antifluorite rubidium monoxide
functional: optB88-vdW
a-axis length: 6.753 Å
lab value: a = 6.742 Å (cubic)